Computed values

With HSE06 (partly with r2SCAN force constants) + T-matrix and Boltzmann transport, we obtain for Ga substituting for Si (Ga_Si) in 4H-SiC (4H polytype, hexagonal (h) Si site, charge -1, no free-carrier scattering, averaged over directions) (remark: the same calculation in r2SCAN missed its lab check on dopants that give free carriers; the defect's scattering is probably a little low; from a small supercell, whose images affect the defect strongly) a lattice thermal conductivity at room temperature for a defect concentration of 1 × 10¹⁷ cm⁻³ of 470 W m⁻¹ K⁻¹, a 300 K lattice thermal conductivity at a defect density of 1E18 cm-3 of 456 W m⁻¹ K⁻¹, a lattice thermal conductivity at room temperature for a defect concentration of 1 × 10¹⁹ cm⁻³ of 381 W m⁻¹ K⁻¹, a lattice thermal conductivity at room temperature for a defect concentration of 1 × 10²⁰ cm⁻³ of 226 W m⁻¹ K⁻¹ and a phonon thermal conductivity at room temperature and a defect density of 1 × 10²¹ cm⁻³ of 100 W m⁻¹ K⁻¹.
Calculations on Mg substituting for Ga (Mg_Ga) in wurtzite GaN (charge -1, no free-carrier scattering, 1e20 defects/cm³) with PBEsol (partly with r2SCAN force constants) + T-matrix and Boltzmann transport (remark: the same calculation in r2SCAN missed its lab check on dopants that give free carriers; the defect's scattering is probably a little low) yield a 300 K lattice thermal conductivity k⊥c of 158 W m⁻¹ K⁻¹ and a phonon thermal conductivity parallel to the c-axis at room temperature of 153 W m⁻¹ K⁻¹.
With r2SCAN + T-matrix and Boltzmann transport, we obtain for Fe substituting for Si (Fe_Si) in β-Si3N4 (charge -2, 4 unpaired electrons, no free-carrier scattering, 1e20 defects/cm³, averaged over directions) (remark: this method missed its lab check on dopants that give free carriers; the defect's scattering is probably a little low; leaves out scattering by the defect's spin or reorientation; may not be converged in the phonon mesh; this method makes the pure crystal's conductivity far too high) a κL (300 K, defect IFC perturbation only) of 76.4 W m⁻¹ K⁻¹.
With r2SCAN + T-matrix and Boltzmann transport, we obtain for a H interstitial defect (H_i) in bixbyite In2O3 (space group Ia-3, No. 206) (charge +1, no free-carrier scattering) (remark: this method missed its lab check on dopants that give free carriers; the defect's scattering is probably a little low) a lattice thermal conductivity at room temperature for a defect concentration of 1 × 10¹⁷ cm⁻³ of 13.4 W m⁻¹ K⁻¹, a 300 K lattice thermal conductivity at a defect density of 1E18 cm-3 of 13.4 W m⁻¹ K⁻¹, a lattice thermal conductivity at room temperature for a defect concentration of 1 × 10¹⁹ cm⁻³ of 13.4 W m⁻¹ K⁻¹, a lattice thermal conductivity at room temperature for a defect concentration of 1 × 10²⁰ cm⁻³ of 12.8 W m⁻¹ K⁻¹ and a phonon thermal conductivity at room temperature and a defect density of 1 × 10²¹ cm⁻³ of 9.90 W m⁻¹ K⁻¹.